crystal	space group	functional	remark	highest optical phonon frequency at Γ [cm-1]
Zr<sub>4</sub>GaN<sub>2</sub>S	P-6m2, No. 187	SevenNet-0 (machine-learned potential)	without LO-TO splitting	416